Computed values

1. GaPt4Ba2Ge3 (P-4m2, no. 115): DFT (r2SCAN) formation energy -0.82 eV per atom
2. Co4ScSi2 (P42/mnm, no. 136): DFT (r2SCAN) formation energy -0.45 eV per atom
3. C3H9Cl2PPt (P21/c, no. 14): r²SCAN+rVV10 formation energy -0.38 eV per atom
4. Sr2MgNpS5 (Cmc21): DFT (r2SCAN) formation energy -2.07 eV per atom
5. Ni4Ca3Si4N3 (I4/mmm, no. 139): DFT (r2SCAN) formation energy -0.94 eV per atom
6. PtRh4Y2B4 (Fmmm, no. 69): DFT (r2SCAN) formation energy -0.77 eV per atom
7. BaCuFeCmO5 (P4mm, no. 99): r²SCAN+U formation energy -2.39 eV per atom
8. La5Te6 (C2/m, no. 12): r²SCAN+rVV10 formation energy -1.85 eV per atom
9. TcSe3O4 (Pm, no. 6): r²SCAN+rVV10 formation energy -0.78 eV per atom
10. Ni9FeHf2 (P4/mmm, no. 123): DFT (r2SCAN) formation energy -0.34 eV per atom
11. C8H9BCuF6N4 (P4/nbm): r²SCAN+rVV10 formation energy -0.76 eV per atom
12. La2YRu (Pnma): DFT (r2SCAN) formation energy -0.23 eV per atom
13. MnZrSi2 (Pbam, no. 55): DFT (r2SCAN) formation energy -0.65 eV per atom
14. RaMnF4 (Cmc21): r²SCAN+U formation energy -3.54 eV per atom
15. RuZr3 (Immm, no. 71): DFT (r2SCAN) formation energy -0.32 eV per atom
16. Sn2Ga2Ca3 (C2/m, no. 12): DFT (r2SCAN) formation energy -0.65 eV per atom
17. Cu3Co3Te2O12 (I213): r²SCAN+U formation energy -1.13 eV per atom
18. SnPtS4 (C2/m, no. 12): r²SCAN+rVV10 formation energy -0.50 eV per atom
19. VTiInI6 (C2, no. 5): r²SCAN+U+rVV10 formation energy -0.74 eV per atom
20. AuSc3 (Immm, no. 71): DFT (r2SCAN) formation energy -0.45 eV per atom
21. AuPtSr (Imma, no. 74): DFT (r2SCAN) formation energy -0.80 eV per atom
22. Ca3YV4O12 (Pm): r²SCAN+U formation energy -3.04 eV per atom
23. Nb3Sb(PO4)6 (R3): DFT (r2SCAN) formation energy -2.48 eV per atom
24. AlZn4Mg (Immm, no. 71): DFT (r2SCAN) formation energy 0.02 eV per atom